Simulation summary

With HISS, we obtain for Ge5Sn3 (R3m) a density of electronic states g(E) within roughly 0.2 eV on either side of the Fermi level of 0.025 states/eV per atom.
With PBEsol, we obtain for Co3WTi4 (P4/mmm) a V/N of 13 Å^3/atom.
With v2-sregTM, we obtain for WFePb2O6 (Fm-3m) a net magnetization of 0.4 μB/atom.
Calculations on KRbSe6 (C2/m) with PBEsol yield a lowest q = 0 optical phonon frequency ν_opt (minus sign if imaginary) of -38.27 cm⁻¹.